Computed values

At the DFT-HSE06 level, MoCu3RuNi3 [Aem2] (remark: doubtful: it includes the strain energy of another functional's geometry) shows a heat of formation of 0.27 eV atom⁻¹.
At the rev-vdW-DF2 level, GeBi4S7 [Cm, monoclinic] shows a heat of formation of -0.44 eV atom⁻¹.
According to DFT-r2SCAN, HgSn2Se3 [I4/mmm] has a heat of formation of -0.31 eV atom⁻¹.
At the DFT-PBEsol level, PtPd3CoAl5 [Pmm2, orthorhombic] shows a heat of formation of -0.84 eV atom⁻¹.
At the DFT-PBEsol level, AgFeClBr3 [P1] shows a heat of formation of -0.57 eV atom⁻¹.
At the DFT-PBEsol level, SnGe5SeTe5 [Pm, monoclinic] shows a heat of formation of -0.14 eV atom⁻¹.
According to SevenNet-l3i5 (machine-learned potential), SnCu2AgSe4 [I-42m, tetragonal] has a heat of formation of -0.25 eV atom⁻¹.
According to SevenNet-l3i5 (machine-learned potential), TiZr4ScGe4 [P4/m, tetragonal] has a heat of formation of -0.80 eV atom⁻¹.
At the rVV10 level, C4H6As10 [P21/c, monoclinic] shows a heat of formation of 0.49 eV atom⁻¹.
According to DFT-r2SCAN, MgScAu4Zn2 [R-3m] (R-3m order with 50% unlike pairs) has a heat of formation of -0.52 eV atom⁻¹.
At the HSE06+D3(BJ) level, Ti3S4Te2 [C2/m] shows a heat of formation of -1.31 eV atom⁻¹.
According to DFT-HSE06, PbNiRb2O4 [P2/m, monoclinic] has a heat of formation of -1.14 eV atom⁻¹.
According to DFT-PBEsol, AuSi4P2 [C2/m, monoclinic] has a heat of formation of 0.01 eV atom⁻¹.
According to DFT (LDA), PtCo2MoSi5 [Cm, monoclinic] (remark: doubtful: it includes the strain energy of another functional's geometry) has a heat of formation of -0.49 eV atom⁻¹.
According to DFT-r2SCAN, Co5Pd2 [Immm] (spins ferromagnetic) (remark: doubtful: it includes the strain energy of another functional's geometry) has a heat of formation of 0.02 eV atom⁻¹.
At the SOGGA11 level, Ni2CoNbSi5 [Imm2, orthorhombic] shows a heat of formation of -0.36 eV atom⁻¹.
According to WC, TiCaCl6 [R-3, rhombohedral] (remark: doubtful: it includes the strain energy of another functional's geometry) has a heat of formation of -1.88 eV atom⁻¹.
According to AM05, Pb2CdS2Se [C2/m] (remark: doubtful: it includes the strain energy of another functional's geometry) has a heat of formation of -0.48 eV atom⁻¹.
At the DFT-PBEsol level, MgGeAl2In2Se8 [Cm, monoclinic] shows a heat of formation of -0.62 eV atom⁻¹.
At the DFT-r2SCAN level, AuRb2Cs3SbP [R3m, rhombohedral] shows a heat of formation of -0.54 eV atom⁻¹.
According to DFT-HSE06, La6C2BiSb [Fm-3m, cubic] has a heat of formation of -0.64 eV atom⁻¹.
According to RPA@r²SCAN, carbon dioxide phase I has a heat of formation of -1.38 eV atom⁻¹.
According to r²SCAN+rVV10, GaMg5Mn2 [Pbam, orthorhombic] has a heat of formation of 0.01 eV atom⁻¹.
According to r²SCAN-L, AgTiF6 [Fm-3m, cubic] has a heat of formation of -2.60 eV atom⁻¹.